With DFT (PBEsol), we obtain for the (112̄0) TlAg₂NaSe₂ surface (P3̄m1) (4.5 Å thick film) a CBM depth below vacuum of 3.1 eV.

With DFT (LDA), we obtain for an atomically thin sheet of SnGeSe₂ (P2₁/c) (2-layer slab) a CBM depth below vacuum of 3.8 eV.

With hybrid DFT (HSE06), we obtain for the (001) CoMoGe surface (Pnma) (10.4 Å thick film) (remark: doubtful: it includes the strain energy of another functional's geometry) a γ_surf of 2.5 J/m^2.

Calculations on AuRbCsP (Ama2) with DFT (PBEsol) (remark: doubtful) yield an orientationally averaged electronic relative permittivity ε_r,∞ of 7.148 and a n_∞ (orientational average) of 2.674.

Calculations on the (010) La₆CO₅ surface (C2/m) (5.5 Å thick film) with hybrid DFT (HSE06) yield a N(E) within ~0.2 eV of E_F of 0.732 states/eV per atom.

Calculations on Ba4HfRu3O12 (R-3m) with MACE-MPA-0 (machine-learned potential) yield a formation enthalpy of -2.3 eV/atom.

With r2SCAN+rVV10, we obtain for gallium-site iron in MAX-phase GaV₂C (substituted fraction x = 1/8) a substitution energy E_sub of 1.1 eV.

With r2SCAN+rVV10, we obtain for PdPtFe₅Mn (Amm2) a N(E) within ~0.4 eV of E_F of 0.620 states/eV per atom, an electron spin polarization in an energy window around E_F of -54.48 % and a largest on-site spin moment of 3.821 μB.